Simulation summary

Ru(0001) (clean surface), reaction Hf(OtBu)4 → C16H35HfO4* + H* (by C-H scission; Hf(OtBu)4 = tetrakis(tert-butoxo)hafnium) at a full inhibitor layer of pyridine (bound by pyridine → pyridine*; 2.5 per nm²), 1.57 nm² cell by r²SCAN+rVV10 (remark: the inhibitors move aside, over an unknown barrier) -> atoms-in-molecules (AIM) charge of the reacting Ru atom at the transition state 0.08 e, atoms-in-molecules (AIM) charge of the reacting C atom at the transition state -0.17 e, atoms-in-molecules (AIM) charge of the reacting H atom at the transition state -0.01 e